First-principles data

monoclinic HfO2 (space group P21/c), Sc on Hf's site next to interstitial Cu, charge +1, spin 1/2, about C1 symmetry, nucleus: O with 1 Cu at 1.91 Å and 3 Hf at 2.13 to 2.20 Å, 1.91 Å from the atom with the most spin / DD-PBE0 on HSE06 geometries / ¹⁷O Fermi contact term: -31.0 MHz / anisotropic ¹⁷O hyperfine coupling constant b (A∥ = a + 2b): -16.2 MHz / electric quadrupole interaction constant eQV_zz/h of O-17: -3.07 MHz / atomic spin population (Voronoi partitioning): 0.088 electrons
alpha-Al2O3, Hf_Al–Ca_Al center, charge +2, spin 1, about C1 symmetry, nucleus: O with 3 Al at 1.86 to 1.93 Å and 1 Ca at 2.14 Å, 2.14 Å from the atom with the most spin / r2SCAN on HSE06 geometries (remark: in a test radical the isotropic part was over 25% off the all-electron value) / ¹⁷O Fermi contact term: -39.3 MHz / anisotropic ¹⁷O hyperfine coupling constant b (A∥ = a + 2b): -31.6 MHz
baddeleyite (ZrO2), Mo_Zr, charge 0, spin 1, about C1 symmetry, nucleus: O with 1 Mo at 2.05 Å and 2 Zr at 2.06 to 2.13 Å, 2.05 Å from the atom with the most spin / PBEsol on HSE06 geometries / ¹⁷O Fermi contact term: 2.74 MHz / anisotropic ¹⁷O hyperfine coupling constant b (A∥ = a + 2b): -2.89 MHz / electric quadrupole interaction constant eQV_zz/h of O-17: -2.74 MHz / atomic spin population (Voronoi partitioning): 0.083 electrons
ordered Hf0.5Zr0.5O2 (space group Pc, monoclinic), La_Hf–Al_Hf center, polar orthorhombic phase, Hf and Zr in alternate (001) planes, charge -1, spin 1/2, about C1 symmetry, nucleus: O with 2 Hf at 2.05 to 2.13 Å and 1 Zr at 2.17 Å, 4.86 Å from the atom with the most spin / PBEsol on HSE06 geometries (remark: this charge is never the stable one) / ¹⁷O Fermi contact term: -3.30 MHz / anisotropic ¹⁷O hyperfine coupling constant b (A∥ = a + 2b): -5.97 MHz / electric quadrupole interaction constant eQV_zz/h of O-17: 0.83 MHz / atomic spin population (Voronoi partitioning): 0.037 electrons